r²SCAN run on Sc₅Te (P4/mmm, tetragonal) finished: mean atoms-in-molecules (AIM) charge on Te = -1.60 e
r²SCAN run on Dy₂Mn₃Cu₉P₇ (P6̄, hexagonal) finished: mean atoms-in-molecules (AIM) charge on Dy = 1.69 e, mean atoms-in-molecules (AIM) charge on Mn = 0.99 e, mean atoms-in-molecules (AIM) charge on Cu = 0.18 e, mean atoms-in-molecules (AIM) charge on P = -1.14 e
r2SCAN+rVV10 run on Cs₂SiOSe₂ (C2/m, monoclinic) finished: mean atoms-in-molecules (AIM) charge on Cs = 0.81 e, mean atoms-in-molecules (AIM) charge on Si = 2.81 e, mean atoms-in-molecules (AIM) charge on O = -1.69 e, mean atoms-in-molecules (AIM) charge on Se = -1.37 e
r²SCAN run on Mn₂Co₅Ga₃ (R3̄m, rhombohedral) finished: mean atoms-in-molecules (AIM) charge on Mn = 0.54 e, mean atoms-in-molecules (AIM) charge on Co = -0.36 e, mean atoms-in-molecules (AIM) charge on Ga = 0.23 e
r²SCAN run on ZrTi3As2 (I4mm) finished: mean atoms-in-molecules (AIM) charge on Zr = 1.31 e, mean atoms-in-molecules (AIM) charge on Ti = 0.86 e, mean atoms-in-molecules (AIM) charge on As = -1.94 e
r²SCAN run on BaZnGa₂Sn (Imm2, orthorhombic) finished: mean atoms-in-molecules (AIM) charge on Ba = 1.23 e, mean atoms-in-molecules (AIM) charge on Zn = -0.20 e, mean atoms-in-molecules (AIM) charge on Ga = -0.33 e, mean atoms-in-molecules (AIM) charge on Sn = -0.36 e
r²SCAN run on YNbB₄ (Immm, orthorhombic) finished: mean atoms-in-molecules (AIM) charge on Y = 1.58 e, mean atoms-in-molecules (AIM) charge on Nb = 1.33 e, mean atoms-in-molecules (AIM) charge on B = -0.73 e
r²SCAN run on La₃S₄ (I4̄3d, cubic) finished: mean atoms-in-molecules (AIM) charge on La = 1.80 e, mean atoms-in-molecules (AIM) charge on S = -1.35 e
r²SCAN run on Ba₂AgBiO₆ (Fm3̄m, cubic) finished: mean atoms-in-molecules (AIM) charge on Ag = 1.30 e, mean atoms-in-molecules (AIM) charge on Ba = 1.61 e, mean atoms-in-molecules (AIM) charge on Bi = 2.46 e, mean atoms-in-molecules (AIM) charge on O = -1.16 e
r²SCAN run on Hf₆FePt₂ (Amm2, orthorhombic) finished: mean atoms-in-molecules (AIM) charge on Hf = 1.13 e, mean atoms-in-molecules (AIM) charge on Fe = -2.09 e, mean atoms-in-molecules (AIM) charge on Pt = -2.33 e
r²SCAN run on PdAu₂O₄ (P4/ncc, tetragonal) finished: mean atoms-in-molecules (AIM) charge on Pd = 1.03 e, mean atoms-in-molecules (AIM) charge on Au = 1.19 e, mean atoms-in-molecules (AIM) charge on O = -0.85 e
r²SCAN run on Ti₆IrPd (I4/mmm, tetragonal) finished: mean atoms-in-molecules (AIM) charge on Ti = 0.60 e, mean atoms-in-molecules (AIM) charge on Ir = -2.08 e, mean atoms-in-molecules (AIM) charge on Pd = -1.34 e
r²SCAN run on LaAgGa₆ (P4/mmm, tetragonal) finished: mean atoms-in-molecules (AIM) charge on La = 1.48 e, mean atoms-in-molecules (AIM) charge on Ag = -0.57 e, mean atoms-in-molecules (AIM) charge on Ga = -0.15 e
r²SCAN run on ordered Pd₃Ga₀.₅Al₀.₅ (P4/mmm, tetragonal) finished: mean atoms-in-molecules (AIM) charge on Pd = -0.41 e, mean atoms-in-molecules (AIM) charge on Ga = 0.68 e, mean atoms-in-molecules (AIM) charge on Al = 1.79 e
r²SCAN run on Ca₅Ag₂Bi (I4/mcm, tetragonal) finished: mean atoms-in-molecules (AIM) charge on Ca = 1.26 e, mean atoms-in-molecules (AIM) charge on Ag = -1.97 e, mean atoms-in-molecules (AIM) charge on Bi = -2.37 e
r²SCAN run on HfNbIn₂ (P4/mmm, tetragonal) finished: mean atoms-in-molecules (AIM) charge on Hf = 1.04 e, mean atoms-in-molecules (AIM) charge on Nb = 0.18 e, mean atoms-in-molecules (AIM) charge on In = -0.61 e